Simulation summary

Formula  Case  Method  Remark  Minimum C-Rh distance [Å]  q_Bader(C solute) [e]  Extra boundary-normal displacement of the grains compared with the clean boundary (positive = expansion) [Å]
C at the Σ3 (111)[1-10] symmetric tilt grain boundary (coherent twin) in fcc Rh  interstitial, 5.33 solute atoms per nm²  r2SCAN  the solute's site lies off the boundary plane  2.00  -0.58  0.29